With DFT-HSE06, we obtain for the P vacancy (V_{P}) in Sn2Mg2As3P (C2, monoclinic) a charge-state transition level (0/+) referenced to the VBM of 0.70 eV, a charge-state transition level (0/+) under the CBM of 0.79 eV, a charge-state transition level (-/0) referenced to the VBM of 0.88 eV and a charge-state transition level (-/0) under the CBM of 0.61 eV.
With r²SCAN with HSE06 band edges, we obtain for Ge replacing As (Ge_{As}) in LiAsF6 (R-3, rhombohedral) (in the growth that favours it most) (remark: further charges may be stable) a ΔHf (EF = E_VBM + Eg/2) of 0.05 eV.
With r²SCAN+rVV10, we obtain for the random-alloy phase of InGaSe (In fraction 0.75) (R3m, rhombohedral) a mixing enthalpy of 9.4 meV/atom, a ΔH_mix/[x(1 − x)] of 0.101 eV per shared site, a ρ of 5.37 g cm⁻³ and a volume expansion relative to Vegard's rule of 0.3 %.
Calculations on Al on Sn's site in 2H-SnS2 (P-3m1) (in the growth that favours it most) with r²SCAN+rVV10 with HSE06 band edges yield a formation energy E_f of the defect with charge +1 for a Fermi level at the top of the valence band of 0.79 eV, a formation energy E_f of the defect with charge 0 for a Fermi level at the top of the valence band of 1.23 eV and a formation energy E_f of the defect with charge -1 for a Fermi level at the top of the valence band of 1.93 eV.
Calculations on a (100)-oriented Cu2Ba2O5 surface (Pna2_1, orthorhombic) (outermost layer O (out of BaO), subsurface Cu, Ba (out of BaO) and O, from the bulk band edges) with DFT-HSE06 yield a valence band maximum below the vacuum level of 5.76 eV.
With DFT-HSE06, we obtain for a (10-1)-oriented Ge4Te3S surface (P2/c, monoclinic) (outermost layer Ge4Te3S, subsurface Ge4Te3S, from the bulk band edges) an E_vac − E_CBM of 3.60 eV.
With r²SCAN with HSE06 band edges, we obtain for the Bi vacancy (V_{Bi}) in BiScB2O6 (R-3, rhombohedral) (in the growth that favours it most) a formation energy E_f of the defect with charge +1 for a Fermi level at the top of the valence band of 6.33 eV, a formation energy E_f of the defect with charge 0 for a Fermi level at the top of the valence band of 7.22 eV, a formation energy E_f of the defect with charge -1 for a Fermi level at the top of the valence band of 7.54 eV, a formation energy E_f of the defect with charge -2 for a Fermi level at the top of the valence band of 7.58 eV and a formation energy E_f of the defect with charge -3 for a Fermi level at the top of the valence band of 8.89 eV.
Calculations on the Si vacancy (V_{Si}) in zinc-blende SiGe (F-43m, cubic) (an ordered alloy) with DFT-HSE06 yield a charge-state transition level (3-/2-) referenced to the VBM of 1.04 eV and a charge-state transition level (3-/2-) under the CBM of 0.06 eV.
With DFT-r2SCAN, we obtain for a (11-20)-oriented TiZrPb2O6 surface (R3m, rhombohedral) (outermost layer O, subsurface a half layer of O and Pb2ZrTiO2) a depth of empty surface states below the conduction band minimum of 0.20 eV and a direction-averaged surface stress (tensile positive) of 1.0 N/m.
Calculations on a (001)-oriented GaZn2AgSe4 surface (I-42m, tetragonal) (outermost layer a half layer of Zn, subsurface 2 Se, from the bulk band edges) with DFT-HSE06 yield a valence band maximum below the vacuum level of 5.87 eV.
With DFT-HSE06, we obtain for S on F's site in RhF3 (R-3c) a charge-state transition level (0/+) referenced to the VBM of 0.57 eV, a charge-state transition level (0/+) under the CBM of 2.57 eV, a charge-state transition level (-/0) referenced to the VBM of 3.03 eV and a charge-state transition level (-/0) under the CBM of 0.12 eV.
With r²SCAN+rVV10, we obtain for AgP10 (P-1, triclinic) an interlayer d-spacing of the bulk of 9.81 Å and a shortest distance between atoms in adjacent layers of 3.19 Å.
With DFT-r2SCAN, we obtain for the random-alloy phase of Cu2Cd0.5Zn0.5GeS4 (Pmn2_1, orthorhombic) an enthalpy of formation of -0.54 eV per atom.
With r²SCAN+U, we obtain for a (10-1)-oriented MnKHP3O10 surface (C2/c, monoclinic) (outermost layer O (out of PO), subsurface P (out of PO) and 2 O, from the bulk band edges) a valence band maximum below the vacuum level of 7.66 eV.
Calculations on a (101)-oriented Al8Fe4La surface (I4/mmm, tetragonal) (outermost layer Al, subsurface LaFe2Al2) with DFT-r2SCAN yield a work function of 3.79 eV.
With DFT-r2SCAN, we obtain for a (210)-oriented pyrite-type GeN2 surface (outermost layer a half layer of N, subsurface a half layer of Ge, a half layer of N and N) an outward displacement of the outermost N atoms relative to the slab centre of -0.04 Å.
With DFT-r2SCAN, we obtain for Nb at infinite dilution in Zn20Ni2Zr (Fd-3m, cubic) (remark: it replaces Zr) a dissolution energy at saturation of -0.44 eV and a ΔV on adding the solute of -6.0 Å³ per solute atom.
Calculations on Sr vacancy in rock-salt SrSe (Fm-3m) (in the growth that favours it most) with r²SCAN+rVV10 with HSE06 band edges yield a ΔHf (EF = E_VBM + Eg/2) of 1.20 eV.
With r²SCAN with HSE06 band edges, we obtain for B on Ge's site in antifluorite Mg2Ge (Fm-3m) (in the growth that favours it most) a ΔHf (EF = E_VBM + Eg/2) of 1.35 eV.
With DFT-HSE06, we obtain for O on As's site in CdAl4As4Se (R3m) (site 3a at 0 0 0.05) a charge-state transition level (-/+) referenced to the VBM of 1.28 eV and a charge-state transition level (-/+) under the CBM of 0.96 eV.
With DFT-r2SCAN, we obtain for CuAu-ordered Ga2AsP (P-4m2) a minimum Ga–P interatomic distance of 2.38 Å and a minimum Ga–As interatomic distance of 2.43 Å.
With DFT-r2SCAN, we obtain for the (110) surface of Nb6RhPd (Pm-3) (ending in 2 Nb over 2 Nb and 2 Nb) a work function of 3.78 eV.
Calculations on the random-alloy phase of Ni0.25Mg0.75PdF6 (R-3, rhombohedral) with r²SCAN+U yield an average nearest-neighbor distance d(Ni–F) of 1.99 Å and an average nearest-neighbor distance d(Mg–F) of 1.99 Å.
Calculations on a (101)-oriented Y3Ge5 surface (Fdd2, orthorhombic) (outermost layer a half layer of Ge, subsurface Ge and Ge and, on the other side, outermost layer a half layer of Ge, subsurface 2 Ge) with DFT-r2SCAN yield an average surface energy of 0.86 J m-2 and a mean tensile surface stress averaged over in-plane directions of 1.5 N/m.
With r²SCAN with HSE06 band edges, we obtain for K replacing Ba (K_{Ba}) in Ti5BaO11 (P2_1/c, monoclinic) a charge-state transition level (2+/3+) referenced to the VBM of 1.08 eV and a charge-state transition level (2+/3+) under the CBM of 3.20 eV.
Calculations on N on Te's site in Rb5LiO2Te (P4/mmm) (in the growth that favours it most) with r²SCAN+rVV10 with HSE06 band edges yield a ΔHf (EF = E_VBM + Eg/2) of 3.03 eV.
With r²SCAN+rVV10, we obtain for Pd2Sr3Ba (C2/m, monoclinic) an interlayer d-spacing of the bulk of 7.74 Å and a shortest distance between atoms in adjacent layers of 4.34 Å.
Calculations on a Ni interstitial (Ni_{i}) in rhombohedral TiBaO3 with DD-RSH-CAM (remark: further charges may be stable) yield a PL FWHM (300 K, hole capture, initial charge +1) of 0.83 eV.
With r²SCAN with HSE06 band edges, we obtain for a H interstitial (H_{i}) in W2CuBiO8 (P-1, triclinic) a charge-state transition level (0/+) referenced to the VBM of 1.68 eV, a charge-state transition level (0/+) under the CBM of 0.67 eV, a charge-state transition level (-/0) referenced to the VBM of 1.84 eV and a charge-state transition level (-/0) under the CBM of 0.51 eV.
With DFT-r2SCAN, we obtain for C replacing O (C_{O}) in α-quartz SiO2 a metastable charge-state transition level (+/2+) referenced to the VBM of 1.33 eV and a metastable charge-state transition level (0/+) referenced to the VBM of 0.66 eV.
Calculations on a (012)-oriented Sb2F13 surface (P-1, triclinic) (outermost layer F, subsurface F and F and, on the other side, outermost layer F, subsurface F, F, F and F) with r²SCAN+rVV10 (remark: The work function lies outside the usual range, so it may be wrong) yield an average surface energy of 0.094 J m-2 and a mean tensile surface stress averaged over in-plane directions of -0.1 N/m.
Calculations on a (10-14)-oriented SmCsS2 surface (R-3m, rhombohedral) (outermost layer S, subsurface CsSm) with r²SCAN+rVV10 (remark: 4f levels left out) yield an energy of occupied surface states above the valence band maximum of 0.18 eV and a direction-averaged surface stress (tensile positive) of 0.5 N/m.